Calculated properties

otherwise hydrogen-saturated 2×1 silicon (001) surface, gain peak (mostly the antisymmetric Si-H stretch of SiH3 bonded to Ge) in the infrared difference spectrum (after less before, reacting groups only, field normal to the surface, 20 cm-1 line width) of the step SiH3Cl(g) → SiH3* + Cl* (at neighbouring atoms of two dimers in one row (bare Ge and bare Ge)), cell area 2.4 nm² | r²SCAN+rVV10 (remark: not checked against measurements; this method's intensities are noisy on Si and Ge, and weak ones by twofold or more; the product may have lower forms) | infrared intensity gained (per cell, as that of one line of the same height): 8.6 km/mol
amorphous In-Zn-O with In:Zn = 5:1, In atom (with a share of the trapped electrons; neighbours O at 2.12, 2.16 and 2.23 Å; nearest metal In at 2.84 Å; 2.12 Å from the defect) at an O vacancy (charge 0; the missing O was bonded to 4 In; nearest metals In at 2.1 Å, In at 2.2 Å, In at 2.6 Å, In at 2.7 Å and Zn at 3.3 Å) | r²SCAN (remark: a learned potential made the glass; the structure isn't a minimum in HSE06) | gain of s electrons in the atom's sphere (relative to the same atom without the defect): 0.16
amorphous In-Zn-O with In:Zn = 1:3, O atom (bonded to 1 In and 3 Zn; 3.33 Å from the defect) at interstitial H (charge -1; as a hydroxyl; nearest metals Zn at 2.2 Å, Zn at 2.4 Å, Zn at 2.4 Å, Zn at 2.4 Å and Zn at 2.4 Å) | LAK on r²SCAN geometries (remark: such values missed their lab check; a learned potential made the glass; it may ionize in a larger cell; metals trap two of the electrons, and in HSE06 such forms are almost never as stable as charge +1) | quadrupole coupling C_Q of ¹⁷O: 1.35 MHz
wurtzite Al0.67Sc0.33N with La on 2.08% of the cation sites, stress-free, one quasi-random Al31Sc16LaN48 cell | r²SCAN+rVV10 | mean Born effective charge of Al (perpendicular to c): 2.65 e | mean Born effective charge of Al (along c): 2.76 e | mean Born effective charge of Sc (perpendicular to c): 3.02 e | mean Born effective charge of Sc (along c): 3.28 e | mean Born effective charge of La (perpendicular to c): 3.83 e | mean Born effective charge of La (along c): 3.58 e